Computed values

crystal  symmetry  lab value  functional  result
MgBe4Se5  I-4, tetragonal  -  r2SCAN+rVV10  D_calc 4.06 g/cm³; decomposition energy ΔEd (compound minus competing phases) 42 meV per atom; cohesive energy per atom 4.09 eV/atom
TlSbSiO5  R-3, rhombohedral  -  r2SCAN+rVV10  D_calc 5.58 g/cm³; decomposition energy ΔEd (compound minus competing phases) 38 meV per atom; cohesive energy per atom 5.05 eV/atom
HgZn2Sb3  P21/c, monoclinic  -  DFT-r2SCAN  D_calc 7.02 g/cm³; cohesive energy per atom 1.86 eV/atom
D022 TiAl3  -  density = 3.4 g/cm³  DFT-r2SCAN  D_calc 3.42 g/cm³; decomposition energy ΔEd (compound minus competing phases) 9 meV per atom; cohesive energy per atom 4.30 eV/atom; DOS at EF 0.39 per eV per atom
Hf4V2O13  Ima2  -  r2SCAN+U  D_calc 7.61 g/cm³; decomposition energy ΔEd (compound minus competing phases) 152 meV per atom
Ag3CdIn4  R-3m, rhombohedral  -  r2SCAN+rVV10  D_calc 8.84 g/cm³; decomposition energy ΔEd (compound minus competing phases) 72 meV per atom; cohesive energy per atom 2.65 eV/atom; DOS at EF 0.32 per eV per atom
pyrite-type GeN2  -  -  DFT-r2SCAN  D_calc 6.53 g/cm³; decomposition energy ΔEd (compound minus competing phases) 325 meV per atom; cohesive energy per atom 4.29 eV/atom
ThZrSe6  Pm, monoclinic  -  r2SCAN+rVV10  D_calc 6.21 g/cm³; decomposition energy ΔEd (compound minus competing phases) 50 meV per atom; cohesive energy per atom 4.93 eV/atom
CdI2-type HfS2  -  density = 6.03 g/cm³ (hexagonal, theoretical density)  r2SCAN+rVV10  D_calc 6.00 g/cm³; decomposition energy ΔEd (compound minus competing phases) -87 meV per atom; cohesive energy per atom 6.09 eV/atom
RbBa2GaSe4  Pnma, orthorhombic  -  DFT-r2SCAN  D_calc 4.83 g/cm³; cohesive energy per atom 3.94 eV/atom
MgS2  Pnnm, orthorhombic  -  DFT-r2SCAN  D_calc 2.52 g/cm³; decomposition energy ΔEd (compound minus competing phases) 43 meV per atom; cohesive energy per atom 3.61 eV/atom
InGa2N3  Pna21, orthorhombic  -  r2SCAN+rVV10  D_calc 6.54 g/cm³; decomposition energy ΔEd (compound minus competing phases) 20 meV per atom; cohesive energy per atom 4.36 eV/atom
Zr6TiN6H2  R3m, rhombohedral  -  DFT-r2SCAN  D_calc 6.79 g/cm³; decomposition energy ΔEd (compound minus competing phases) 26 meV per atom; cohesive energy per atom 6.48 eV/atom; DOS at EF 0.30 per eV per atom
HfVTe  P4/nmm, tetragonal  -  DFT-r2SCAN  D_calc 8.63 g/cm³; decomposition energy ΔEd (compound minus competing phases) 94 meV per atom; cohesive energy per atom 4.88 eV/atom; DOS at EF 0.32 per eV per atom
BiMgSe2  R-3m, rhombohedral  -  r2SCAN+rVV10  D_calc 6.29 g/cm³; decomposition energy ΔEd (compound minus competing phases) 345 meV per atom; cohesive energy per atom 3.02 eV/atom; DOS at EF 0.59 per eV per atom
LuHf7Os8  Pm-3m  -  DFT-r2SCAN  D_calc 17.77 g/cm³; decomposition energy ΔEd (compound minus competing phases) -1 meV per atom; cohesive energy per atom 7.84 eV/atom; DOS at EF 0.15 per eV per atom
CuPt-ordered GaAlAs2  R3m, rhombohedral  -  DFT-r2SCAN  D_calc 4.48 g/cm³; decomposition energy ΔEd (compound minus competing phases) 3 meV per atom; cohesive energy per atom 3.58 eV/atom
ZnBe4Te5  P3m1  -  DFT-r2SCAN  D_calc 5.16 g/cm³; decomposition energy ΔEd (compound minus competing phases) 20 meV per atom; cohesive energy per atom 3.27 eV/atom
LaNiP  P63/mmc, hexagonal  -  DFT-r2SCAN  D_calc 6.61 g/cm³; decomposition energy ΔEd (compound minus competing phases) -56 meV per atom; cohesive energy per atom 5.27 eV/atom; DOS at EF 0.39 per eV per atom
Y2S3  Immm, orthorhombic  Y2S3 (P21/m): cohesive energy = 5.91 eV per atom (heats of formation); Y2S3 (δ, P21/m): density = 3.87 g/cm³  DFT-r2SCAN  D_calc 3.46 g/cm³; cohesive energy per atom 5.82 eV/atom
ScZr4NbN6  C2/m, monoclinic  -  DFT-PBEsol  D_calc 7.10 g/cm³; decomposition energy ΔEd (compound minus competing phases) 45 meV per atom; DOS at EF 0.28 per eV per atom
HfSiAs  P4/nmm, tetragonal  -  DFT-r2SCAN  D_calc 8.82 g/cm³; decomposition energy ΔEd (compound minus competing phases) 21 meV per atom; cohesive energy per atom 5.38 eV/atom; DOS at EF 0.30 per eV per atom
Cs(OF2)(PF6)  P21/m, monoclinic  -  r2SCAN+rVV10  D_calc 3.21 g/cm³; decomposition energy ΔEd (compound minus competing phases) 37 meV per atom; cohesive energy per atom 3.53 eV/atom
ScSiSe3  R-3  -  r2SCAN+rVV10  D_calc 4.24 g/cm³; decomposition energy ΔEd (compound minus competing phases) -1 meV per atom; cohesive energy per atom 4.64 eV/atom